Simulation summary

NiZn6 (Cmcm), Cd substituting for Zn (next to 2 Ni and 7 Zn), 1 in 24 by DFT (LDA) => density of states N(E) averaged over approximately EF ± 0.4 eV 0.266 states/eV per atom
Zr2Br5Cl (Amm2) by rVV10 => density of states N(E) averaged over approximately EF ± 0.4 eV 0.673 states/eV per atom
AlB2-type ZrB2 (P6/mmm), Na substitutional on Zr (NaZr), 25% Na-doped by TPSS => density of states N(E) averaged over approximately EF ± 0.4 eV 0.242 states/eV per atom
Pd2Au3In3 (P31m) by vdW-DF2 => density of states N(E) averaged over approximately EF ± 0.4 eV 0.379 states/eV per atom